[a mean-field microkinetic model on r²SCAN+rVV10//rev-vdW-DF2 (worse than guessing on published processes)] Rh thermal ALD on Rh(111) (precursor: Rh(C5H5)(C2H4)2, reactant: NH3), doses: 10 Pa for 2 s then 100 Pa for 10 s, with 5 s purges (remark: this model missed its lab check; the model has no sink for the precursor's carbon, so any that stays limits growth; the slab's lower magnetic state isn't used; self-limited growth): net number of Rh atoms deposited per unit area per cycle at 400 °C = 2.2 atoms/nm²